Formula; Space group; System; Theory; Remark; Result
RuSi4P4; P1; As substituting for P (site 4 of 4), 1 in 24; DFT (PBEsol); doubtful: the cell isn't fully relaxed; energy of substitution 0.54 eV
TaMo2B2; P4/mbm; (100) surface, 6.1 Å film; PET-OMat-S (machine-learned potential); -; E_surf 2.77 J m-2
TiTe5; Cmcm, orthorhombic; two-dimensional crystal, N = 2 layers; r2SCAN meta-GGA; doubtful; work function Φ 4.45 eV
PtSbAs(100); P21/c, monoclinic; d_slab = 12.5 Å; r2SCAN+SOC; -; density of states within about 0.2 eV of the Fermi energy 0.264 states/eV per atom
GeTiTe3; -; neutral v_Ti center in a sheet, periodic cell with 30 atoms; HSE06 hybrid DFT; -; "density of states within about 0.4 eV of the Fermi energy 0.125 states/eV per atom; spin polarization near the Fermi level 6.38 %; total spin moment ms of the cell 2 μB; largest atomic spin magnetic moment 0.931 μB"
Cs2BaSn2Te4; C2/m, monoclinic; neutral v_Sn center, 27-atom cell, chemical potentials of the pure elements; DFT (PBEsol); -; defect formation energy 1.96 eV
Ba2Au6AgZn(010); C2/m, monoclinic; d_slab = 6.9 Å; r2SCAN meta-GGA; -; work function Φ 3.79 eV
Co3Si; P63/mmc, hexagonal; In_Si center, 1/6 substitution; PBEsol+DMFT; -; "maximum long-time d-shell magnetic moment in the paramagnetic phase 0.465 μB; largest instantaneous d-electron local moment 1.488 μB"
Na2CoSe2; Ibam; Au substituting for Co, 1 in 6; PBEsol+DMFT; not the ground state; "maximum long-time d-shell magnetic moment in the paramagnetic phase 1.866 μB; largest instantaneous d-electron local moment 2.076 μB"
Sr5Ca3Ni4; P1; -; vdW-DF-cx; doubtful: it includes the strain energy of another functional's geometry; formation energy from the elements -0.01 eV per atom
InGa4P4Sb(100); Imm2, orthorhombic; d_slab = 7.9 Å; r2SCAN+SOC; doubtful: it includes the strain energy of another functional's geometry; E_surf 0.67 J m-2
PdAu3Al; C2/m, monoclinic; -; r2SCAN+SOC; -; density of states within about 0.4 eV of the Fermi energy 0.297 states/eV per atom